Calculated properties

GeSiO<sub>4</sub> (P2<sub>1</sub>, #4), -0.75% isotropic strain within the (001) plane by PBEsol (remark: doubtful) -> mean distance to the nearest neighbour 1.678 Å, shortest distance from Ge to its first shell of neighbours 1.760 Å, longest distance from Ge to its first shell of neighbours 1.772 Å
TiIr<sub>3</sub>O<sub>8</sub> (C2/m, #12), +3.6% uniaxial deformation along [010], cell otherwise fixed by PBEsol -> mean distance to the nearest neighbour 1.977 Å, shortest distance from O to its first shell of neighbours 1.971 Å, longest distance from O to its first shell of neighbours 2.040 Å
TaTi<sub>4</sub>C<sub>5</sub> (R-3m, #166), ε<sub>biax</sub> = +1.5% in the (0001) plane, all other strains zero by PBEsol -> mean distance to the nearest neighbour 2.178 Å, shortest distance from C to its first shell of neighbours 2.163 Å, longest distance from C to its first shell of neighbours 2.205 Å
HfSSe (P3m1, #156), +6.75% shear, axes [1-100] and [0001] by PBE+D3(BJ) -> mean distance to the nearest neighbour 2.577 Å, shortest distance from S to its first shell of neighbours 2.535 Å, longest distance from S to its first shell of neighbours 2.539 Å